Within DFT-r2SCAN, vacancy-assisted Cd migration in HfC (hafnium carbide) (space group Fm-3m, cubic) (on the C sublattice, in a pair with one C vacancy) is found to have a magnetic moment of the cadmium atom in the minimum-energy configuration of 0 μB, a defect relaxation volume in the ground state of 17.8 Å³, a shortest Cd-Hf distance in the lowest-energy state of 2.59 Å and a shortest Cd-C distance in the lowest-energy state of 3.27 Å.